MoHfGaAlO8 (space group Cm, no. 8) by DFT-r2SCAN (remark: doubtful: the cell and its end members may not have kept one structure) => formation energy referenced to the Cm phases of Ga2HfMoO8 and Al2HfMoO8 1.967 meV per atom